DFT results

hydroxylated wurtzite ZnO(0001) surface with 5.6 OH per nm² in bridge sites, surface Zn atom (bonded to 4 O; 1.2 Å below the adsorbate-free surface's top heavy atom; one of 4 alike) beside reacted SiMe3Cl (split into C3H9Si (on O) and Cl (on Zn)), coverage 0.92 per nm²
functional: r2SCAN ΔSCF on r2SCAN+rVV10 geometries
remark: its lab check passed, but had no case like this; the slab has an unscreened polarization field; the slab's own field lowers the top's lines by roughly 0.2 eV against the substrate's; other products may be lower
Zn 2p3/2 binding energy shift relative to the substrate peak: 0.43 eV
initial-state Zn 2p3/2 chemical shift referenced to the substrate signal: 0.14 eV

amorphous InGaZnO$_4$ surface at a coverage of 6.9 OH per nm², surface Zn atom (bonded to 3 O, and to F of the adsorbate; 1.4 Å below the adsorbate-free surface's top heavy atom) beside reacted NF3 (split into FNO (with O from the slab, with no bond to the surface), F (on Ga and Zn) and F (on Ga)), coverage 0.86 per nm²
functional: HSE06 ΔSCF on r2SCAN+rVV10 geometries
remark: its lab check passed, but had no case like this; one small patch, and a learned potential made the glass; the surface is metastable, as it has a lower form; other products may be lower
Zn 2p3/2 binding energy shift relative to the substrate peak: 0.81 eV

clean (111) surface of aluminum, Zn atom (bonded to 2 C, and to 2 Al of the surface) of intact adsorbed ZnEt2, coverage 0.91 per nm²
functional: PBEsol ΔSCF on r2SCAN+rVV10 geometries
remark: not checked against measurements; at best metastable, as a reacted form is lower
core-level Zn 2p3/2 binding-energy shift (relative to Zn bonded to 2 C in gaseous ZnEt2, after adding the adsorbate-free surface's work function): -2.95 eV

β-Si$_3$N$_4$ (0001) facet functionalized with NH$_2$ at 6.0/nm² and NH at 6.0/nm², Zn atom (bonded to 2 C, and to N of the surface) of intact adsorbed ZnMe2, coverage 0.67 per nm²
functional: PBEsol ΔSCF on r2SCAN+rVV10 geometries
remark: not checked against measurements
core-level Zn 2p3/2 binding-energy shift (relative to Zn bonded to 2 C in gaseous ZnMe2): -3.23 eV

α-Al$_2$O$_3$ (0001) (hydroxylated, bridging OH: 15.3 nm⁻²), Zn atom (bonded to 2 Cl, and to 2 O of the surface) of intact adsorbed ZnCl2, coverage 0.73 per nm²
functional: r2SCAN ΔSCF on r2SCAN+rVV10 geometries
remark: not checked against measurements
Zn 2p3/2 CLS relative to Zn coordinated to 2 Cl in an isolated ZnCl$_2$ molecule: -4.52 eV
initial-state component of the Zn 2p3/2 binding energy shift with respect to Zn coordinated by 2 Cl atoms in gaseous ZnCl$_2$: -3.61 eV
screening term in ΔE$_B$(Zn 2p3/2) relative to Zn bound to 2 Cl in ZnCl$_2$(g): -0.91 eV